DFT results

Calculations on a substitutional N impurity (N(Si)) in diamond cubic Si (space group Fd-3m) (net spin 1 μB at charge 0 and 0 μB at charge -1) with HISS (remark: such values missed their lab check) yield a relaxation energy (charge 0, from the geometry of charge -1) of 0.29 eV, a Huang Rhys factor (charge 0, from the geometry of charge -1) of 11, an effective phonon energy (charge 0, along the 0/-1 configuration coordinate) of 25 meV, a relaxation energy (charge -1, from the geometry of charge 0) of 0.20 eV, a Huang Rhys factor (charge -1, from the geometry of charge 0) of 8.5 and an effective phonon energy (charge -1, along the 0/-1 configuration coordinate) of 23 meV.
With DD-r2SCAN, we obtain for a Pt interstitial defect (Pt(i)) in alpha-quartz SiO2 (space group P3221) (net spin 0 μB at charge +2 and 1 μB at charge +1) (remark: a lower electronic state was found; such values missed their lab check) a relaxation energy (charge +2, from the geometry of charge +1) of 1.54 eV, a Huang Rhys factor (charge +2, from the geometry of charge +1) of 58, an effective phonon energy (charge +2, along the +2/+1 configuration coordinate) of 22 meV, a relaxation energy (charge +1, from the geometry of charge +2) of 1.99 eV, a Huang Rhys factor (charge +1, from the geometry of charge +2) of 100 and an effective phonon energy (charge +1, along the +2/+1 configuration coordinate) of 17 meV.
With r²SCAN, we obtain for Bi incorporated on the Hf sublattice (Bi(Hf)) in monoclinic HfO2 (net spin 1 μB at charge 0 and 0 μB at charge -1) (remark: one charge is never the lowest (negative U); such values missed their lab check) a relaxation energy (charge 0, from the geometry of charge -1) of 0.77 eV, a Huang Rhys factor (charge 0, from the geometry of charge -1) of 13, an effective phonon energy (charge 0, along the 0/-1 configuration coordinate) of 49 meV, a relaxation energy (charge -1, from the geometry of charge 0) of 0.85 eV, a Huang Rhys factor (charge -1, from the geometry of charge 0) of 15 and an effective phonon energy (charge -1, along the 0/-1 configuration coordinate) of 50 meV.
With HSE06, we obtain for Si on N's site in wurtzite GaN (space group P63mc) (net spin 1 μB at charge +4 and 0 μB at charge +3, in a metastable form at charge +4) (remark: it has rearranged away from the named sites; one charge is never the lowest (negative U); the same atoms are lower as another defect; an unsure charge correction; such values missed their lab check) a relaxation energy (charge +4, from the geometry of charge +3) of 0.64 eV, a Huang Rhys factor (charge +4, from the geometry of charge +3) of 22, an effective phonon energy (charge +4, along the +4/+3 configuration coordinate) of 25 meV, a relaxation energy (charge +3, from the geometry of charge +4) of 0.67 eV, a Huang Rhys factor (charge +3, from the geometry of charge +4) of 22 and an effective phonon energy (charge +3, along the +4/+3 configuration coordinate) of 26 meV.
With HISS, we obtain for Se on N's site in beta-Si3N4 (space group P63/m) (on the N site with 3 Si neighbours at a mean 1.73 Å, net spin 0 μB at charge +1 and 1 μB at charge 0, in a metastable form at charge +1) (remark: one charge is never the lowest (negative U); such values missed their lab check) a relaxation energy (charge +1, from the geometry of charge 0) of 2.69 eV.
With HSE06, we obtain for the Sb–vacancy pair (V(Ge)–Sb(Ge)) in diamond-cubic Ge (net spin 1 μB at charge -2 and 0 μB at charge -3) (remark: less sure for a partly filled level; depends on the cell's size; such values missed their lab check) a relaxation energy (charge -2, from the geometry of charge -3) of 0.04 eV, a Huang Rhys factor (charge -2, from the geometry of charge -3) of 3.3, an effective phonon energy (charge -2, along the -2/-3 configuration coordinate) of 13 meV, a relaxation energy (charge -3, from the geometry of charge -2) of 0.05 eV, a Huang Rhys factor (charge -3, from the geometry of charge -2) of 3.6 and an effective phonon energy (charge -3, along the -2/-3 configuration coordinate) of 14 meV.
Calculations on the vacancy–F complex (V(Si)–F(C)) in 4H-SiC (on the hexagonal site of Si and the quasi-cubic site of C, net spin 2 μB at charge +1 and 1 μB at charge 0, in a metastable form at charge 0) with HISS (remark: such values missed their lab check) yield a relaxation energy (charge +1, from the geometry of charge 0) of 0.40 eV, a Huang Rhys factor (charge +1, from the geometry of charge 0) of 6.7, an effective phonon energy (charge +1, along the +1/0 configuration coordinate) of 51 meV, a relaxation energy (charge 0, from the geometry of charge +1) of 0.46 eV, a Huang Rhys factor (charge 0, from the geometry of charge +1) of 6.6 and an effective phonon energy (charge 0, along the +1/0 configuration coordinate) of 64 meV.
Calculations on S on O's site in alpha-Al2O3 (space group R-3c) (net spin 1 μB at charge +3 and 0 μB at charge +2, in a metastable form at charge +2) with HSE06 (remark: it has rearranged away from the named sites; one charge is never the lowest (negative U); such values missed their lab check) yield a relaxation energy (charge +3, from the geometry of charge +2) of 1.80 eV and a relaxation energy (charge +2, from the geometry of charge +3) of 2.82 eV.
Calculations on Hg incorporated on the Zr sublattice (Hg(Zr)) in monoclinic ZrO2 (space group P21/c) (net spin 0 μB at charge 0 and 1 μB at charge -1, in a metastable form at charge 0) with HISS (remark: a lower electronic state was found; one charge is never the lowest (negative U); such values missed their lab check) yield a relaxation energy (charge 0, from the geometry of charge -1) of 1.86 eV, a Huang Rhys factor (charge 0, from the geometry of charge -1) of 52, an effective phonon energy (charge 0, along the 0/-1 configuration coordinate) of 32 meV, a relaxation energy (charge -1, from the geometry of charge 0) of 1.43 eV, a Huang Rhys factor (charge -1, from the geometry of charge 0) of 57 and an effective phonon energy (charge -1, along the 0/-1 configuration coordinate) of 22 meV.
Calculations on an oxygen–gallium divacancy (V(O)–V(Ga)) in InGaZnO4 (space group P2/m) (with its cations ordered, on the O site with 2 Ga + 2 Zn neighbours at a mean 1.99 Å, net spin 1 μB at charge +2 and 2 μB at charge +1, in a metastable form at charge +2) with HISS (remark: may be a broken-symmetry spin state; one charge is never the lowest (negative U); such values missed their lab check) yield a relaxation energy (charge +2, from the geometry of charge +1) of 1.20 eV, a Huang Rhys factor (charge +2, from the geometry of charge +1) of 37, an effective phonon energy (charge +2, along the +2/+1 configuration coordinate) of 28 meV, a relaxation energy (charge +1, from the geometry of charge +2) of 1.28 eV, a Huang Rhys factor (charge +1, from the geometry of charge +2) of 36 and an effective phonon energy (charge +1, along the +2/+1 configuration coordinate) of 32 meV.
With DD-r2SCAN, we obtain for P incorporated on the O sublattice (P(O)) in MgO (space group Fm-3m) (net spin 1 μB at charge 0 and 0 μB at charge -1) (remark: such values missed their lab check) a relaxation energy (charge 0, from the geometry of charge -1) of 1.12 eV, a Huang Rhys factor (charge 0, from the geometry of charge -1) of 17, an effective phonon energy (charge 0, along the 0/-1 configuration coordinate) of 58 meV, a relaxation energy (charge -1, from the geometry of charge 0) of 1.15 eV, a Huang Rhys factor (charge -1, from the geometry of charge 0) of 17 and an effective phonon energy (charge -1, along the 0/-1 configuration coordinate) of 59 meV.